First-principles data

1. O-covered Al(110) at a coverage of 26.7 O atoms/nm², starting from the clean surface, removal of one surface atom as AlO(g), A = 0.90 nm² per surface cell: rev-vdW-DF2//r2SCAN+rVV10 (remark: not checked against measurements; a rebuilt layer, which a real surface needn't reach; an upper bound) removal energy (at the easiest site found, with any ligands taken from the surface) 7.26 eV
2. Re/h-BN free-standing monolayer with a pentagon-heptagon grain boundary, tilt angle 21.8°, homoelemental B-B bonds (one Re atom): rev-vdW-DF2 on r2SCAN+rVV10 geometries (remark: the same calculation in r2SCAN+rVV10 missed its lab check) energy relative to an adatom on the pristine sheet (at its deepest site) -1.22 eV, energy relative to an adatom on the pristine sheet (at the transition state for passing through) 0.46 eV
3. amorphous In2O3, O atom (neighbours In at 2.01 Å (which has 5 O), In at 2.06 Å (5 O), In at 2.12 Å (6 O); 2.94 Å from the defect) at an O vacancy (charge +2; the missing O was bonded to 4 In; nearest metals In at 2.5 Å, In at 2.6 Å, In at 2.6 Å, In at 2.8 Å and In at 3.3 Å): DFT-r2SCAN (remark: not checked against measurements; a learned potential made the glass; without the cell's charged background, about 0.2 eV higher per unit of positive charge; with the core hole its sign may differ) initial-state O 1s binding-energy shift (relative to its element's mean in the defect-free film) -0.04 eV, initial-state O 1s binding-energy shift (relative to the same atom without the defect) 0.45 eV
4. amorphous Ga-Zn oxide (Ga:Zn = 1:1), Ga atom (bonded to 4 O at 1.81 to 1.91 Å), defect-free, quenched sample 1: DFT-r2SCAN (remark: such values missed their lab check; a learned potential made the glass) quadrupole coupling C_Q of ⁷¹Ga 20.1 MHz, field-gradient asymmetry η 0.69
5. all-amorphous HfO2-on-InGa3Zn2O8 stack, O atom (bonded to 1 Ga at 1.85 Å, 1 Zn at 2.04 Å and 1 In at 2.05 Å; 2.5 Å from the defect's centre; 2.7 Å into the amorphous InGa3Zn2O8 from the interface) at an O vacancy (charge +2; 4.1 Å into the amorphous InGa3Zn2O8 from the interface) in a stack: DFT-HSE06 (remark: one small model of the interface; includes a wider rearrangement of the stack; atoms move off their sites) intrinsic-atomic-orbital (IAO) charge of O (ground state) -0.91 e
6. HfZrO4 (space group Pc), vacancy of O, on the O site with 2 Hf + 2 Zr neighbours at a mean 2.19 Å, net spin 1 μB at charge +1 and 0 μB at charge 0, in a metastable form at charge +1: DFT-r2SCAN (remark: such barriers missed their lab check, and real ones can be far lower) classical capture barrier from the configuration-coordinate curves (electron capture at charge +1) 0.09 eV, Marcus capture barrier (electron capture at charge +1) 0.07 eV
7. CoSi (space group P213), free-standing 0.75 nm diameter [111] nanowire, 32 atoms per repeat, as Co16Si16: DFT-r2SCAN share of the bulk's bonds lost in the ideal cut (bonds of up to 2.75 Å) 32 %, share of undercoordinated atoms in the ideal cut 88 %
8. an isolated pair of neutral K and Te atoms, lowest electronic state found, classical scattering by the repulsive part of the potential, by centre-of-mass energy: scalar-relativistic ωB97M-V (remark: not checked against measurements) momentum-transfer cross section (at 100 eV) 4.93 Å², momentum-transfer cross section (at 300 eV) 2.89 Å², momentum-transfer cross section (at 1000 eV) 1.44 Å², momentum-transfer cross section (at 3000 eV) 0.706 Å²
9. a-Si3N4 with 4.3 NH2/nm² and 4.3 NH/nm², reaction N-H* + Ru(EtCp)2 → N-Ru(EtCp)* + EtCpH (Ru(EtCp)2 = bis(ethylcyclopentadienyl)ruthenium) at a full inhibitor layer of benzoic acid (bound by PhCOOH + NH2* → C7H5O2* + NH3; 4.3 per nm²), 10 Pa gas pressure, 1.16 nm² cell: transition-state theory on optB88-vdW//r2SCAN+rVV10 (remark: not checked against measurements; from a constrained structure, not a true saddle; its edge-sharing tetrahedra may be unusually reactive; one patch of a glass that a learned potential made; the slab has a lower form; with estimated vibrations) Arrhenius activation energy of the reaction from the adsorbed state (250 °C) 9.89 eV, log10 of the rate constant of the reaction from the adsorbed state in s⁻¹ (250 °C) -82.3, log10 of the reaction probability per collision (250 °C) -92.8
10. net reaction RuO4(gas) + 4 CH3CH2OH(gas) → Ru(solid) + 4 CH3CHO(gas) + 4 H2O(gas): CCSD(T) with measured sublimation enthalpies reaction enthalpy at 298 K -5.03 eV
11. zinc-blende GaAs (space group F-43m), interstitial Ir, net spin 1 μB at charge +2 and 2 μB at charge +1: HISS (remark: the spin is unsure; such values missed their lab check) emission width at 0 K (electron capture at charge +2) 0.11 eV
12. hydroxylated monoclinic ZrO2(-111), with 4.5 bridging OH per nm², reaction [C2H5O]* + Hf(NMe2)4 → NMe2* + [C2H5O]Hf(NMe2)3 (Hf(NMe2)4 = tetrakis(dimethylamido)hafnium) at a full inhibitor layer of ethanol (bound by EtOH + OH* → C2H5O* + H2O; 4.5 per nm²), less one molecule per cell,, 1.33 nm² cell, gas at 10 Pa: transition-state theory on r2SCAN+rVV10 (remark: not checked against measurements; a higher saddle may lie on the way; no saddle was found; the products lie above the transition state; with estimated vibrations) log10 of the net rate per site in s⁻¹, ignoring competing reactions (150 °C) -20.6, log10 of the net rate per site in s⁻¹, ignoring competing reactions (250 °C) -16.1, log10 of the net rate per site in s⁻¹, ignoring competing reactions (350 °C) -13.0
13. PCl3 over Ir(111) partly covered by a (2×2) O adlayer of one-quarter monolayer in fcc threefold hollows, coverage 0.98 × 10¹⁴ cm⁻², molecular state: r2SCAN+rVV10 (remark: at best metastable, as a reacted form is lower in r2SCAN+rVV10) net Bader charge on the adsorbate 0.22 e, work function change on adsorption -0.41 eV
14. Al(CH3CH(CH2)CH3)2Cl* → Al(CH3CH(CH2)CH3)2* + Cl* on the Al/Rh-terminated RhAl(110) surface: harmonic transition-state theory on rev-vdW-DF2 (remark: this method missed its lab check on barriers; an adsorbate has partly split) log10 of the forward rate constant in s⁻¹ (200 °C) 10.0, log10 of the forward rate constant in s⁻¹ (300 °C) 10.5, log10 of the forward rate constant in s⁻¹ (400 °C) 10.8
15. the gas-phase dissociative electron attachment e⁻ + Zr(NMe2)(OH) → Zr(OH)⁻ + NMe2: CCSD(T)//ωB97X-D3(BJ) (remark: not checked against measurements; a ground state's spin is unsure) thermochemical threshold energy at 0 K 3.30 eV
16. free-standing single layer of 1T-SnS2 with one Sn atom missing: rev-vdW-DF2 (remark: such values missed their lab check) transition level above valence band (-1/-2) 1.91 eV, transition level below conduction band (-1/-2) -0.42 eV, transition level relative to the vacuum level (-1/-2) -5.04 eV